First-principles data

CH3NCCH2 adspecies on the Si termination of CoSi2(111); rev-vdW-DF2; shortest adsorbate-to-substrate C–Si bond distance 1.99 Å; shortest adsorbate-to-substrate C–Co bond distance 1.92 Å; shortest adsorbate-to-substrate N–Si bond distance 1.82 Å; d(C–H) in the adsorbate 1.10 Å; d(C–C) in the adsorbate 1.46 Å; r_max(C–N), adsorbate-internal bonds 1.46 Å
cyclo[CH2CH2CH2CH2CH2CH] adsorbed on Si-terminated tetragonal WSi2(112); rev-vdW-DF2; shortest adsorbate-to-substrate C–Si bond distance 1.93 Å; longest C–C bond in the adsorbed species 1.54 Å